Ca4Ga7AlO16 [Pm] / r²SCAN / elastic modulus (E): 268 GPa
Mo7Si15BAsO48 [P1] / r2SCAN+U / elastic modulus (E): 155 GPa
BeAl2Si34C36 [Cm] / r²SCAN / elastic modulus (E): 454 GPa
Sr12GdBi10Cu12ScS36 [Pm] / r²SCAN / elastic modulus (E): 71 GPa